Calculated properties

formula; space group; case; measured; functional; result
ordered Mo0.5W0.5O3; P4mm, No. 99; phosphorus substituting for oxygen (P_O) (next to 1 W), under +1.5% of biaxial strain in the (001) plane, 16.7% P; -; DFT (PBEsol); "cell parameter a 5.384 Å; lattice parameter c 4.938 Å; mean separation between the doped site and its nearest neighbour (NN) 2.266 Å; relative change in volume per atom 26.02 %"
CdO; F-43m, No. 216; -; CdO (Fm-3m): density = 8.15 g/cm³ (293 K, crystalline); DFT (PBEsol); "cell parameter a 5.074 Å; mass density 6.531 g/cm³; mean nearest-neighbour distance 2.197 Å; mean nearest-neighbour (NN) distance of cadmium for a coordination number of 4 2.197 Å"
NbN; I41md; -; NbN (B1 (NaCl), Fm-3m): density = 8.43 g/cm³; r2SCAN meta-GGA; "cell parameter a 2.905 Å; lattice parameter c 10.31 Å; mass density 8.166 g/cm³; mean nearest-neighbour distance 2.219 Å; min. internuclear distance 2.219 Å"
Zr4C3N; Pm-3m, No. 221; oxygen substituting for carbon (O_C), 1 in 12; -; DFT (PBE); "cell parameter a 4.678 Å; mean dopant–neighbour distance over the 6 closest atoms 2.399 Å; relative change in volume per atom -0.291 %"
hcp Cd; P63/mmc; -; a = 2.98 Å, density = 8.64 g/cm³ (hcp, 293 K); DFT (PBEsol); "cell parameter a 2.993 Å; lattice parameter c 5.288 Å; mass density 9.101 g/cm³; mean nearest-neighbour distance 2.993 Å; min. internuclear distance 2.993 Å"
Pb2ZrTiO6; I4mm, No. 107; tantalum substituting for zirconium (Ta_Zr), 1 in 4; -; DFT (PBEsol); "cell parameter a 5.669 Å; lattice parameter c 8.225 Å; mean dopant–neighbour distance over the 6 closest atoms 2.015 Å; relative change in volume per atom -0.860 %"
NiAl7; I4/mmm, No. 139; gallium substituting for aluminum (Ga_Al) (next to 12 Al), 7.14% Ga; -; DFT (PBEsol); "cell parameter a 3.928 Å; lattice parameter c 15.54 Å; mean dopant–neighbour distance over the 12 closest atoms 2.837 Å; relative change in volume per atom 0.159 %"
Mg2PCl; P3m1, No. 156; -; -; DFT (PBE); "cell parameter a 3.951 Å; lattice parameter c 6.514 Å"